{"compound": "Sr2AlNbO6", "space_group": "I4/m", "method": "DFT-PBEsol", "bulk elastic modulus [GPa]": 179}
{"compound": "CdHg2ZnS4", "space_group": "#160", "method": "DFT-r2SCAN", "lowest zone-center optical phonon frequency (negative if imaginary) [cm-1]": 20.74}
{"compound": "Ge2Si5C", "space_group": "Amm2", "method": "DFT (LDA)", "density of states within about 0.4 eV of the Fermi energy [states/eV per atom]": 0.096}
{"compound": "VSe", "space_group": "#194", "system": "-1% uniaxial strain along [0001]", "method": "DFT-HSE06", "remark": "not the ground state", "lowest zone-center optical phonon frequency (negative if imaginary) [cm-1]": 159.1}